Calculated properties

Compound & Space group & System & Method & Remark & Shortest Ca–Si separation, defect charge +1 [Å] & Magnitude of the Ca displacement from its lattice site for defect charge +1 [Å] & Shortest Ca–Si separation, defect charge 0 [Å] & Magnitude of the Ca displacement from its lattice site for defect charge 0 [Å] & Shortest Ca–Si separation, defect charge -1 [Å] & Magnitude of the Ca displacement from its lattice site for defect charge -1 [Å] \\
\hline
ordered Ge$_{0.25}$Si$_{0.75}$ & P-4m2 & calcium on the germanium site, ordered phase of the alloy & DD-RSH-CAM & this charge state isn't settled & 2.84 & 1.03 & 2.84 & 1.07 & 2.83 & 1.03 \\